Task: estimate the r2SCAN+rVV10 result for NaLiSiB3 (space group P-3m1).
Answer: volumetric mass density 1.81 g/cc, energy relative to the most stable decomposition products 115 meV/atom and E_coh 4.48 eV/atom

Q: What does PBEsol give for W2Ru3Os3 (space group P-3m1)?
A: The modulus of rigidity is 210 GPa and the Young's modulus (Y) is 531 GPa.

Task: estimate the r2SCAN result for CaAcGe3 (space group Cmcm).
Answer: magnetic moment per atom 0.00 μB per atom

Q: What does PBEsol give for Bi2Mg4O9 (space group P-3c1)?
A: The cell volume per atom is 11.5 Å³ per atom.

Q: What does r2SCAN give for the (210) surface of Ba2TiTaO6 (space group Fm-3m)?
A: The E_vac − EF is 1.74 eV.

Q: What does the study of doping limits (r2SCAN, against HSE06's band edges) give for SrZrN2 (space group R-3m)?
A: The p-type Fermi level limit above Ev is 0.66 eV and the n-type doping limit (E_CBM − EF) is -1.20 eV.

Task: estimate the r2SCAN result for the (10-12) surface of HgHf2Zr2N3 (space group P63/mmc).
Answer: surface energy 1.91 J m-2

Q: What does learned potential, on a structure that it relaxed and DFT didn't give for a (0001)-oriented HfTi2Al2N2 surface (space group P-3m1)?
A: The CO adsorption energy from a machine learning potential (structure relaxed with that potential, not DFT) is -0.85 eV.

Task: estimate the HSE06 result for orthorhombic LiGaSe2.
Answer: computed energy band gap 3.26 eV
In experiments on it, the band gap is 3.34 eV (single crystal, 298 K).

Task: estimate the r2SCAN+rVV10 result for Cu2HgSnTe4 (space group P21/m) (without spin polarization).
Answer: cell volume per atom 29.4 Å³ per atom

Q: What does r2SCAN+rVV10 give for Pb15MoS16 (space group I4/mmm)?
A: The E_form is -0.61 eV/atom.

Q: What does r2SCAN give for NaYBr4 (space group P2/c)?
A: The volumetric mass density is 3.67 g/cc, the energy relative to the most stable decomposition products is 13 meV/atom and the E_coh is 3.78 eV/atom.

Task: estimate the r2SCAN result for γ-TiAl (space group P4/mmm).
Answer: computed energy band gap 0.00 eV
As measured, TiAl (phase not stated) has a band gap of 0 eV (metallic, no gap).

Q: What does RPBE give for a (10-10)-oriented D019 Fe3Sn surface (slab: large)?
A: The DFT (RPBE) adsorption energy for H* is -0.44 eV, the DFT (RPBE) adsorption energy for Cl* is -0.89 eV and the RPBE adsorption energy of H relative to that of Cl is 0.46 eV.

Q: What does HSE06 give for Sc5AsS6 (space group P1)?
A: The computed min. direct gap is 1.81 eV and the computed band gap with SOC is 1.25 eV.

Q: What does r2SCAN+U give for K3MoO5 (space group P3m1)?
A: The E_form is -1.98 eV/atom.

Task: estimate the r2SCAN+D4 result for SiSbH (space group P-3m1).
Answer: barrier height for layer gliding 1.59 meV/Å^2 and interlayer sliding barrier (at the harder gap if there are two) 2.78 meV/Å^2

Q: What does r2SCAN give for a (201)-oriented Ta3GeSi5 surface (space group C2) (remark: on (201), next to Ta, at a higher saddle than the lowest, with the bond at 1.30 Å)?
A: The DFT-r2SCAN transition-state energy for bond cleavage in N2 is 0.71 eV.

Q: What does r2SCAN give for Y4Hg3F18 (space group I-43m)?
A: The volumetric mass density is 6.95 g/cc, the energy relative to the most stable decomposition products is 52 meV/atom and the E_coh is 4.75 eV/atom.

Task: estimate the r2SCAN result for Bi2CdO6 (space group P321).
Answer: bulk modulus B0 121 GPa

Q: What does DD-r2SCANH with spin-orbit coupling give for LiTa3O8 (space group P21/c)?
A: The difference between the lowest direct and fundamental band gaps (E_dir − Eg) in DD-r2SCANH is 0.07 eV.

Task: estimate the r2SCAN result for a (100)-oriented CsAlGeO4 surface (space group Pna21) (remark: may be polar).
Answer: surface energy 1.39 J m-2

Q: What does r2SCAN give for Zr13Pd11Cu2Pb13 (space group R3)?
A: The E_form is -0.55 eV/atom.

Task: estimate the r2SCAN+rVV10 result for the (001) surface of LiNb2S4 (space group C2/m).
Answer: surface energy 0.46 J m-2

Q: What does optB86b-vdW give for B2S3 (space group R-3)?
A: The volumetric mass density is 2.20 g/cc and the energy relative to the most stable decomposition products is 74 meV/atom.
Experiment gives B2S3 (monoclinic, P21/c) a density of 1.93 g/cm³.

Task: estimate the HSE06 result for Pb3Ge2O10 (space group C2/m).
Answer: computed min. direct gap 1.09 eV

Task: estimate the r2SCAN result for Na2SrV4O12 (space group P4/nbm).
Answer: magnetic moment per atom 0.00 μB per atom

Task: estimate the r2SCAN result for a (001)-oriented Ta3Be2Si surface (space group Fddd).
Answer: E_vac − EF 4.82 eV

Task: estimate the HSE06 result for ScBO3 (space group Pnma).
Answer: computed min. direct gap 5.99 eV

Q: What does r2SCAN give for CsCuHfS3 (space group Cmcm)?
A: The volumetric mass density is 5.47 g/cc, the energy relative to the most stable decomposition products is -87 meV/atom and the E_coh is 4.79 eV/atom.

Task: estimate the r2SCAN result for Ta6MoN7 (space group P31).
Answer: volumetric mass density 14.23 g/cc, energy relative to the most stable decomposition products 31 meV/atom, E_coh 7.42 eV/atom and DOS at the Fermi level 0.12 per eV per atom

Q: What does r2SCAN give for CdAl3PbAs5 (space group P1)?
A: The bulk modulus B0 is 64 GPa.